Computed values

RuTmSr2O6 (P21/c, No. 14) by DFT-r2SCAN -> mean force-constant self-term for Sr 97 N/m, mean force-constant self-term for Tm 277 N/m, mean force-constant self-term for Ru 570 N/m, mean force-constant self-term for O 180 N/m
InLiF4 (Pbcn, No. 60) by DFT-r2SCAN -> mean vibrational wavenumber of the Li sublattice 380 cm⁻¹, mean vibrational wavenumber of the In sublattice 178 cm⁻¹, mean vibrational wavenumber of the F sublattice 293 cm⁻¹